DFT results

Formula, Case, Theory, Result
isolated neutral Ar–Xe diatomic system, lowest electronic state found, scalar-relativistic r2SCAN, highest occupied orbital energy (3.25 Å apart) -8.31 eV; highest occupied orbital energy (3.5 Å apart) -8.45 eV; highest occupied orbital energy (3.75 Å apart) -8.53 eV
an isolated pair of neutral Ne and P atoms, lowest electronic state found, scalar-relativistic r2SCAN, highest occupied orbital energy (2.4 Å apart) -6.08 eV; highest occupied orbital energy (2.6 Å apart) -6.33 eV; highest occupied orbital energy (2.8 Å apart) -6.48 eV; highest occupied orbital energy (3 Å apart) -6.57 eV
isolated neutral He–V diatomic system, lowest electronic state found, scalar-relativistic r2SCAN, highest occupied orbital energy (1.2 Å apart) -2.54 eV; highest occupied orbital energy (1.3 Å apart) -2.61 eV; highest occupied orbital energy (1.4 Å apart) -2.66 eV; highest occupied orbital energy (1.5 Å apart) -2.70 eV; highest occupied orbital energy (1.6 Å apart) -2.73 eV; highest occupied orbital energy (1.8 Å apart) -2.78 eV
isolated neutral Cr–Hg diatomic system, lowest electronic state found, scalar-relativistic r2SCAN, highest occupied orbital energy (0.7 Å apart) -4.14 eV; highest occupied orbital energy (0.8 Å apart) -3.25 eV; highest occupied orbital energy (0.9 Å apart) -2.96 eV; highest occupied orbital energy (1 Å apart) -3.08 eV; highest occupied orbital energy (1.1 Å apart) -3.35 eV; highest occupied orbital energy (1.2 Å apart) -4.80 eV
isolated neutral Zr–Pt diatomic system, lowest electronic state found, scalar-relativistic r2SCAN, highest occupied orbital energy (0.8 Å apart) -4.15 eV; highest occupied orbital energy (0.9 Å apart) -3.93 eV; highest occupied orbital energy (1 Å apart) -3.85 eV; highest occupied orbital energy (1.1 Å apart) -3.80 eV; highest occupied orbital energy (1.2 Å apart) -3.72 eV; highest occupied orbital energy (1.3 Å apart) -3.77 eV
an isolated pair of neutral Kr and Rh atoms, lowest electronic state found, scalar-relativistic r2SCAN, highest occupied orbital energy (0.3 Å apart) -2.61 eV; highest occupied orbital energy (0.35 Å apart) -2.20 eV; highest occupied orbital energy (0.4 Å apart) -3.63 eV; highest occupied orbital energy (0.45 Å apart) -2.29 eV; highest occupied orbital energy (0.5 Å apart) -2.40 eV; highest occupied orbital energy (0.6 Å apart) -2.85 eV
isolated neutral Cr–Mn diatomic system, lowest electronic state found, scalar-relativistic r2SCAN, highest occupied orbital energy (1.8 Å apart) -3.52 eV; highest occupied orbital energy (2 Å apart) -3.52 eV; highest occupied orbital energy (2.2 Å apart) -3.56 eV
an isolated pair of neutral N and Mo atoms, lowest electronic state found, scalar-relativistic r2SCAN, highest occupied orbital energy (1 Å apart) -3.48 eV; highest occupied orbital energy (1.1 Å apart) -3.77 eV; highest occupied orbital energy (1.2 Å apart) -4.07 eV; highest occupied orbital energy (1.3 Å apart) -4.37 eV; highest occupied orbital energy (1.4 Å apart) -4.64 eV; highest occupied orbital energy (1.5 Å apart) -4.88 eV
isolated neutral Ca–Os diatomic system, lowest electronic state found, scalar-relativistic r2SCAN, highest occupied orbital energy (2.2 Å apart) -2.90 eV
an isolated pair of neutral H and Cd atoms, lowest electronic state found, scalar-relativistic r2SCAN, highest occupied orbital energy (0.25 Å apart) -3.17 eV; highest occupied orbital energy (0.3 Å apart) -3.21 eV; highest occupied orbital energy (0.35 Å apart) -3.24 eV; highest occupied orbital energy (0.4 Å apart) -3.27 eV; highest occupied orbital energy (0.45 Å apart) -3.28 eV; highest occupied orbital energy (0.5 Å apart) -3.29 eV
isolated neutral Mg–Pd diatomic system, lowest electronic state found, scalar-relativistic r2SCAN, highest occupied orbital energy (0.5 Å apart) -5.26 eV; highest occupied orbital energy (0.6 Å apart) -5.69 eV; highest occupied orbital energy (0.7 Å apart) -5.56 eV; highest occupied orbital energy (0.8 Å apart) -4.61 eV; highest occupied orbital energy (0.9 Å apart) -4.08 eV; highest occupied orbital energy (1 Å apart) -3.43 eV
isolated neutral Ga–Re diatomic system, lowest electronic state found, scalar-relativistic r2SCAN, highest occupied orbital energy (0.35 Å apart) -5.73 eV; highest occupied orbital energy (0.4 Å apart) -5.43 eV; highest occupied orbital energy (0.45 Å apart) -5.38 eV; highest occupied orbital energy (0.5 Å apart) -5.24 eV; highest occupied orbital energy (0.6 Å apart) -5.56 eV; highest occupied orbital energy (0.7 Å apart) -5.30 eV
isolated neutral Mg–As diatomic system, lowest electronic state found, scalar-relativistic r2SCAN, highest occupied orbital energy (0.2 Å apart) -2.63 eV; highest occupied orbital energy (0.25 Å apart) -3.64 eV; highest occupied orbital energy (0.3 Å apart) -3.25 eV; highest occupied orbital energy (0.35 Å apart) -2.89 eV; highest occupied orbital energy (0.4 Å apart) -2.94 eV; highest occupied orbital energy (0.45 Å apart) -3.48 eV
an isolated pair of neutral F and Os atoms, lowest electronic state found, scalar-relativistic r2SCAN, highest occupied orbital energy (0.2 Å apart) -4.83 eV; highest occupied orbital energy (0.25 Å apart) -4.87 eV; highest occupied orbital energy (0.3 Å apart) -4.76 eV; highest occupied orbital energy (0.35 Å apart) -5.29 eV; highest occupied orbital energy (0.4 Å apart) -5.31 eV; highest occupied orbital energy (0.45 Å apart) -5.18 eV
isolated neutral Rh–Xe diatomic system, lowest electronic state found, scalar-relativistic r2SCAN, highest occupied orbital energy (2.4 Å apart) -3.88 eV; highest occupied orbital energy (2.6 Å apart) -3.59 eV
isolated neutral Ar–Mo diatomic system, lowest electronic state found, scalar-relativistic r2SCAN, highest occupied orbital energy (1.2 Å apart) -3.99 eV; highest occupied orbital energy (1.3 Å apart) -4.41 eV; highest occupied orbital energy (1.4 Å apart) -4.23 eV; highest occupied orbital energy (1.5 Å apart) -4.00 eV; highest occupied orbital energy (1.6 Å apart) -3.78 eV; highest occupied orbital energy (1.8 Å apart) -3.45 eV
isolated neutral Ti–Xe diatomic system, lowest electronic state found, scalar-relativistic r2SCAN, highest occupied orbital energy (1.2 Å apart) -4.17 eV; highest occupied orbital energy (1.3 Å apart) -3.83 eV; highest occupied orbital energy (1.4 Å apart) -3.45 eV; highest occupied orbital energy (1.5 Å apart) -3.14 eV; highest occupied orbital energy (1.6 Å apart) -3.01 eV; highest occupied orbital energy (1.8 Å apart) -2.90 eV
isolated neutral He–Ge diatomic system, lowest electronic state found, scalar-relativistic r2SCAN, highest occupied orbital energy (0.7 Å apart) -5.84 eV; highest occupied orbital energy (0.8 Å apart) -5.60 eV; highest occupied orbital energy (0.9 Å apart) -5.42 eV; highest occupied orbital energy (1 Å apart) -5.26 eV; highest occupied orbital energy (1.1 Å apart) -5.11 eV; highest occupied orbital energy (1.2 Å apart) -4.98 eV
isolated neutral H–Sn diatomic system, lowest electronic state found, scalar-relativistic r2SCAN, highest occupied orbital energy (0.25 Å apart) -5.64 eV; highest occupied orbital energy (0.3 Å apart) -5.58 eV; highest occupied orbital energy (0.35 Å apart) -5.55 eV; highest occupied orbital energy (0.4 Å apart) -5.54 eV; highest occupied orbital energy (0.45 Å apart) -5.53 eV; highest occupied orbital energy (0.5 Å apart) -5.51 eV
isolated neutral Be–Pt diatomic system, lowest electronic state found, scalar-relativistic r2SCAN, highest occupied orbital energy (0.45 Å apart) -4.00 eV; highest occupied orbital energy (0.5 Å apart) -4.05 eV; highest occupied orbital energy (0.6 Å apart) -4.10 eV; highest occupied orbital energy (0.7 Å apart) -4.12 eV; highest occupied orbital energy (0.8 Å apart) -4.04 eV; highest occupied orbital energy (0.9 Å apart) -3.67 eV
isolated neutral N–Cr diatomic system, lowest electronic state found, scalar-relativistic r2SCAN, highest occupied orbital energy (1.4 Å apart) -4.88 eV
isolated neutral Zn–Os diatomic system, lowest electronic state found, scalar-relativistic r2SCAN, highest occupied orbital energy (1.4 Å apart) -4.84 eV; highest occupied orbital energy (1.5 Å apart) -4.37 eV; highest occupied orbital energy (1.6 Å apart) -3.96 eV; highest occupied orbital energy (1.8 Å apart) -4.35 eV; highest occupied orbital energy (2 Å apart) -4.53 eV; highest occupied orbital energy (2.2 Å apart) -4.70 eV
isolated neutral Li–Fe diatomic system, lowest electronic state found, scalar-relativistic r2SCAN, highest occupied orbital energy (0.7 Å apart) -3.42 eV; highest occupied orbital energy (0.8 Å apart) -3.38 eV; highest occupied orbital energy (0.9 Å apart) -3.38 eV; highest occupied orbital energy (1 Å apart) -3.33 eV; highest occupied orbital energy (1.1 Å apart) -4.47 eV; highest occupied orbital energy (1.2 Å apart) -4.73 eV
isolated neutral S–Sc diatomic system, lowest electronic state found, scalar-relativistic r2SCAN, highest occupied orbital energy (1.6 Å apart) -3.73 eV; highest occupied orbital energy (1.8 Å apart) -4.01 eV; highest occupied orbital energy (2 Å apart) -4.31 eV
an isolated pair of neutral Re and Pt atoms, lowest electronic state found, scalar-relativistic r2SCAN, highest occupied orbital energy (1 Å apart) -5.32 eV; highest occupied orbital energy (1.1 Å apart) -5.31 eV; highest occupied orbital energy (1.2 Å apart) -4.34 eV; highest occupied orbital energy (1.3 Å apart) -4.02 eV; highest occupied orbital energy (1.4 Å apart) -4.04 eV; highest occupied orbital energy (1.5 Å apart) -4.16 eV
isolated neutral Br–Ag diatomic system, lowest electronic state found, scalar-relativistic r2SCAN, highest occupied orbital energy (2.2 Å apart) -6.39 eV
isolated neutral As–Ba diatomic system, lowest electronic state found, scalar-relativistic r2SCAN, highest occupied orbital energy (1.3 Å apart) -1.81 eV; highest occupied orbital energy (1.4 Å apart) -2.65 eV; highest occupied orbital energy (1.5 Å apart) -2.63 eV; highest occupied orbital energy (1.6 Å apart) -2.60 eV; highest occupied orbital energy (1.8 Å apart) -2.49 eV; highest occupied orbital energy (2 Å apart) -3.08 eV
an isolated pair of neutral He and S atoms, lowest electronic state found, scalar-relativistic r2SCAN, highest occupied orbital energy (2 Å apart) -6.26 eV; highest occupied orbital energy (2.2 Å apart) -6.30 eV; highest occupied orbital energy (2.4 Å apart) -6.33 eV; highest occupied orbital energy (2.6 Å apart) -6.35 eV; highest occupied orbital energy (2.8 Å apart) -6.36 eV
isolated neutral Na–Os diatomic system, lowest electronic state found, scalar-relativistic r2SCAN, highest occupied orbital energy (0.25 Å apart) -6.45 eV; highest occupied orbital energy (0.3 Å apart) -5.61 eV; highest occupied orbital energy (0.35 Å apart) -5.76 eV; highest occupied orbital energy (0.4 Å apart) -5.86 eV; highest occupied orbital energy (0.45 Å apart) -5.75 eV; highest occupied orbital energy (0.5 Å apart) -5.48 eV
an isolated pair of neutral Al and Ar atoms, lowest electronic state found, scalar-relativistic r2SCAN, highest occupied orbital energy (0.125 Å apart) -2.97 eV; highest occupied orbital energy (0.15 Å apart) -2.76 eV; highest occupied orbital energy (0.2 Å apart) -2.26 eV; highest occupied orbital energy (0.25 Å apart) -5.97 eV; highest occupied orbital energy (0.3 Å apart) -6.56 eV; highest occupied orbital energy (0.35 Å apart) -6.05 eV
isolated neutral B–Co diatomic system, lowest electronic state found, scalar-relativistic r2SCAN, highest occupied orbital energy (1.4 Å apart) -4.74 eV
isolated neutral Si–Se diatomic system, lowest electronic state found, scalar-relativistic r2SCAN, highest occupied orbital energy (1.1 Å apart) -4.24 eV; highest occupied orbital energy (1.2 Å apart) -4.75 eV; highest occupied orbital energy (1.3 Å apart) -5.25 eV; highest occupied orbital energy (1.4 Å apart) -5.65 eV; highest occupied orbital energy (1.5 Å apart) -5.98 eV; highest occupied orbital energy (1.6 Å apart) -6.24 eV